First-principles data

Crystal  Method  Remark  Energy of formation from CH4(g) and H2(g) [eV]
cyclo[C(C(C)(CH3))CHCHC(CH3)CHCH](ads) on Ru(0001)  RPBE//rev-vdW-DF2  the same calculation in rev-vdW-DF2 missed its lab check  10.64